DFT results

Compound	Symmetry	System	Method	Result
Y3LaO6	Ia-3	temperature: 300	Boltzmann equation in r2SCAN	mean lattice thermal conductivity at 300 K by the Boltzmann equation in r2SCAN 6.96 W/(m K); lattice thermal conductivity in r2SCAN at 300 K in the worst direction 7.00 W/(m K); ratio of the best direction's lattice thermal conductivity to the worst's at 300 K by the Boltzmann equation in r2SCAN 1.00; mean width of the phonons, as a share of their frequency, at 300 K by the Boltzmann equation in r2SCAN 1.70 %; share of the lattice thermal conductivity that is tunnelling between modes at 300 K by the Boltzmann equation in r2SCAN 9.00 %
VCu2LiS4	P222	temperature: 300	Boltzmann equation in r2SCAN	mean lattice thermal conductivity at 300 K by the Boltzmann equation in r2SCAN 5.41 W/(m K); lattice thermal conductivity in r2SCAN at 300 K in the worst direction 1.39 W/(m K); ratio of the lattice thermal conductivity in r2SCAN at 300 K in the best direction to that in the worst 6.3; mean width of the phonons, as a share of their frequency, in r2SCAN at 300 K 2.8 %; share of the lattice thermal conductivity that is tunnelling between modes at 300 K by the Boltzmann equation in r2SCAN 2.76 %
BeMgS2	I-42d	temperature: 300	Boltzmann equation in r2SCAN+rVV10	mean lattice thermal conductivity at 300 K by the Boltzmann equation in r2SCAN 24.09 W/(m K); lattice thermal conductivity in r2SCAN with dispersion forces at 300 K in the worst direction 21.3 W/(m K); ratio of the best direction's lattice thermal conductivity to the worst's at 300 K by the Boltzmann equation in r2SCAN 1.20; mean width of the phonons, as a share of their frequency, at 300 K by the Boltzmann equation in r2SCAN 0.58 %; share of the lattice thermal conductivity that is tunnelling between modes at 300 K by the Boltzmann equation in r2SCAN 1.02 %
GaSi2Se	P-3m1	temperature: 300	Boltzmann equation in r2SCAN+rVV10	mean lattice thermal conductivity at 300 K by the Boltzmann equation in r2SCAN 21.05 W/(m K); lattice thermal conductivity in its worst direction at 300 K by the Boltzmann equation in r2SCAN 0.96 W/(m K); ratio of the lattice thermal conductivity in r2SCAN with dispersion forces at 300 K in the best direction to that in the worst 32.5; share of the lattice thermal conductivity that is tunnelling between modes at 300 K by the Boltzmann equation in r2SCAN 0.64 %